At the GGA-PBEsol level, a substitutional Cr dopant (11-fold site) in omega-phase titanium (1 in 36) shows a density of states N(E) averaged over approximately EF ± 0.4 eV of 1.207 states/eV per atom. According to r²SCAN, substitutional Au on the Ni site in NiIr in R-3m, no. 166 (1 in 16) has a density of states N(E) averaged over approximately EF ± 0.4 eV of 1.345 states/eV per atom. At the r²SCAN level, In4IrLa (001) in Pmma, no. 51 (22.3 Å film) shows an E_surf of 0.88 J m-2. At the GGA-PBEsol level, SnCsSb in C2/m, no. 12 shows a Debye temperature from elastic wave velocities of 116.5 K.